compound & symmetry & theory & remark & total magnetic moment per atom [Bohr magnetons per atom] \\
\hline
La2Cu3As3 & P6322 & DFT-r2SCAN & - & 0.0 \\
CaV$_{2}$O$_{6}$ & No. 12 & r2SCAN+rVV10 & - & 0.0 \\
TlCu$_{5}$Se$_{3}$ & No. 1 & DFT-r2SCAN & - & 0.0 \\
ThRh2 & P63/mmc & DFT-r2SCAN & - & 0.0 \\
Nb$_{10}$Ge$_{7}$ & No. 162 & DFT-r2SCAN & - & 0.0 \\
Cu$_{3}$TaTeSe$_{2}$S & No. 8 & r2SCAN+rVV10 & - & 0.0 \\
Na3ErCl6 & P21/c & r2SCAN+rVV10 & 4f moments left out & 0.0 \\
SrYAl$_{6}$ & No. 129 & DFT-r2SCAN & - & 0.0 \\
LiBaPdGe & No. 11 & DFT-PBE & - & 0.0 \\
InIrV2O8 & C2/m & DFT-r2SCAN & - & 0.0 \\
Na$_{2}$BaSiTe$_{4}$ & No. 121 & r2SCAN+rVV10 & - & 0.0 \\
CuSe & No. 187 & DFT-r2SCAN & - & 0.0 \\
Y$_{2}$Hf$_{4}$W$_{9}$Re$_{3}$ & No. 12 & DFT-PBE & - & 0.0 \\
ZrTe2Se & P21/m & optB86b-vdW & - & 0.0 \\
CdP2H6I2 & Imma & r2SCAN+rVV10 & - & 0.0 \\
CaO2 & C2/c & r2SCAN+rVV10 & - & 0.0 \\
KCoO2 & P4/nmm & r2SCAN+rVV10 & - & 0.0 \\
CoBe$_{7}$Al$_{4}$ & No. 166 & DFT-r2SCAN & - & 0.0 \\
Ni$_{3}$P & No. 221 & DFT-PBE & - & 0.0 \\
Ba$_{2}$OTe & No. 166 & r2SCAN+rVV10 & - & 0.0 \\
Be$_{4}$Al$_{5}$B$_{11}$O$_{28}$ & No. 1 & DFT-r2SCAN & - & 0.0 \\
YPt$_{2}$TlP$_{2}$ & No. 164 & DFT-r2SCAN & - & 0.0 \\
AlSbO$_{4}$ & No. 18 & r2SCAN+rVV10 & - & 0.0 \\
IrAlSi & F-43m & DFT-r2SCAN & - & 0.0 \\